DFT results

ZnIr2Mg8 (C2/m) was studied in r2SCAN meta-GGA, where its electrons per atom (filled shells, Ir 5d) equals 8.8, its band centre from the Fermi level (filled shells, Ir 5d) equals -2.29 eV, its electrons per atom (filled shells, Zn 3d) equals 10 and its band centre from the Fermi level (filled shells, Zn 3d) equals -7.38 eV.

Ba2ZnTeS5 (Cmc21) was studied in r2SCAN+rVV10, where its gap slope with pressure equals 10.8 meV/GPa, its calculated gap slope with log volume equals -0.53 eV, its calculated least direct gap slope with log volume equals -0.36 eV and its hydrostatic bulk modulus equals 48.8 GPa.

AuCa (Cmcm) was studied in r2SCAN meta-GGA, where its mean Bader basin volume (Ca) equals 14.7 Å³ and its mean Bader basin volume (Au) equals 35.7 Å³.

Within r2SCAN+rVV10, C16H11F3O (P-1) is found to have an energy above hull of 227 meV/atom, a cohesive energy of 5.26 eV/atom and a density of 1.54 g/cm³.

Ni-lizardite (Ni3Si2O9H4) was studied in r2SCAN+U+rVV10, where its electrons per atom (filled shells, Ni 3d) equals 8.2, its band centre from the valence band top (filled shells, Ni 3d) equals -2.45 eV, its electrons per atom (filled shells, H 1s) equals 0.3, its band centre from the valence band top (filled shells, H 1s) equals -6.88 eV, its electrons per atom (filled shells, Si 3p) equals 0.9 and its band centre from the valence band top (filled shells, Si 3p) equals -6.69 eV.

AgRh4Y (F-43m) was studied in r2SCAN meta-GGA, where its volume equals 17 Å³ per atom.

Mg4YSr (F-43m) was studied in r2SCAN meta-GGA, where its mean Bader charge (Sr) equals 1.17 e, its mean Bader charge (Y) equals 1.00 e and its mean Bader charge (Mg) equals -0.54 e.

C20H28CoNa2O26 (P-1) was studied in r2SCAN+U+rVV10 shifted to the HSE06 gap, where its onset of direct absorption at 1 per μm equals 4.03 eV, its calculated onset above band gap equals 1.18 eV, its onset of direct absorption at 10 per μm equals 4.16 eV, its direct absorption at 589 nm equals 0.00 per μm and its efficiency of an ideal solar cell 0.5 μm thick by direct absorption equals 0.4 %.

shandite-type Pb2Ni3Se2 (R-3m) was studied in r2SCAN meta-GGA, where its log moment slope with log volume equals -2.63 and its hydrostatic bulk modulus equals 65.3 GPa.

Within r2SCAN meta-GGA, AgIrMg5 (P4/mmm) is found to have a bulk modulus of 65 GPa.

NaH2AsO4·H2O (P212121) was studied in r2SCAN meta-GGA, where its nearest neighbours (H–O) equals 0.98 Å, its nearest neighbours (As–O) equals 1.66 Å and its nearest neighbours (Na–O) equals 2.37 Å.

Ga2Ni9Mn (P4/mmm) was studied in r2SCAN meta-GGA, where its site moments (Mn) equals 3.52 μB and its site moments (Ga) equals -0.04 μB.

AlZn2Ca8 (Immm) was studied in r2SCAN meta-GGA, where its mean Bader charge (Ca) equals 1.12 e, its mean Bader charge (Zn) equals -2.95 e and its mean Bader charge (Al) equals -3.03 e.

Within HSE06 hybrid DFT, SOF9As (Pnma) is found to have a calculated least direct gap of 7.35 eV and a calculated band gap with spin-orbit coupling of 7.33 eV.

Within HSE06 hybrid DFT, PbBeCrF6 (P1) is found to have a sizes of the largest moments within atomic spheres (Cr) of 3.08 μB.

Within r2SCAN meta-GGA, In2Ni4Y3 (C2/m) is found to have an elastic constant (C46) of 2.4 GPa.